Computed values

BN (F-43m), W on B's site, neutral, 1 unpaired electron; DFT (PBEsol) (remark: from a small supercell, whose images affect the defect strongly; the force constants are rough; sensitive to a small gap between the defect's levels); harmonic tungsten–nitrogen stretch constant for the 2 closest nitrogen atoms 32.8 eV/Å²; W–N bond-stretching force constant k (3rd–4th closest N atoms) 25.2 eV/Å²